Task: estimate the r2SCAN+rVV10 result for the band of the antisymmetric O-C stretch of CH bonded to two O (mixed with the bend of CH bonded to two O; one mode per cell) at the reacting site after the step O-Ru(C5H5)* + HCOOH → O-Ru(O2CH)* + CpH (earlier: RuCp2 binds at O-H and loses Cp as CpH) on α-cristobalite SiO2(101) with 4.9 single silanols per nm² (1.6 nm² cell) (remark: the product may have lower forms).
Answer: average interatomic distance in the bonds that stretch 1.266 Å and Cartesian IFC between the bonded atoms in the bond direction 44.9 eV/Å²